Simulation summary

At the vdW-DF-cx level, I$_{2}$S$_{2}$Ti [No. 12] (remark: doubtful) shows a calculated max. energy gap near E$_{F}$ of 0.804 eV.
According to TPSSh, neutral interstitial O (O$_{\mathrm{i}}$) in LuO$_{6}$Pb$_{2}$Sb [No. 12] (30-site supercell) (remark: doubtful: the cell's symmetry or starting geometry may have kept it from a lower structure) has a calculated max. energy gap near E$_{F}$ of 1.462 eV, a calculated electronic gap between occupied and empty levels of 0.925 eV, a M$_{tot}$ per cell of 2 μB and a maximum local spin moment of 0.983 μB.
According to HSE06, N$_{2}$SeTh$_{2}$ [No. 164] has a calculated max. energy gap near E$_{F}$ of 2.386 eV and a calculated electronic gap between occupied and empty levels of 2.386 eV.
At the PBEsol level, neutral interstitial Cs (Cs$_{\mathrm{i}}$) in Cs$_{2}$IrO$_{6}$Pd [No. 164] (30-site supercell) (remark: not the ground state; doubtful: the moment doesn't fit the electron count, so bands are partly filled on this k-mesh) shows a calculated max. energy gap near E$_{F}$ of 0.543 eV and a calculated electronic gap between occupied and empty levels of 0.000 eV.